Computed values

Crystal & Case & Functional & Remark & Substitution energy relative to the clean slab, per O replaced by NH, with NH3 as reactant and H2O as by-product (negative if exothermic) [eV] \\
\hline
antipolar Pbca Hf0.5Zr0.5O2 (010) slab in vacuum (6 cation layers) & Miller indices referred to a 10.0 × 5.2 × 5.1 Å cell, alternating Hf and Zr planes, 2 O replaced by NH per 51 Å² cell on each surface & one-shot HSE06 on r2SCAN+rVV10 orbitals and geometries & not checked against measurements; the bare film is only metastable & 0.834 \\